* HfTiSnO6 in #102, at 600 K: r²SCAN third- to second-order force ratio F_3/F_2 in percent at classical thermal displacements 20, percentage contribution of four-phonon processes to the scattering of heat-carrying phonons 12, coherence contribution to lattice thermal conductivity in percent 20
* RbFeS2 in C2/c, at 600 K: r2SCAN+rVV10 third- to second-order force ratio F_3/F_2 in percent at classical thermal displacements 30, percentage contribution of four-phonon processes to the scattering of heat-carrying phonons 21, coherence contribution to lattice thermal conductivity in percent 14